First-principles data

PBEsol on r2SCAN+rVV10 geometries gives a substrate-free HfO2 film with a thickness of 3 cation layers, cut parallel to the (010) plane of the polar Pca21 crystal (polar axis along c, clean surfaces) (remark: not checked against measurements) an energy of the crystal that it was cut from relative to the bulk monoclinic (P21/c) phase of 60.0 meV per cation.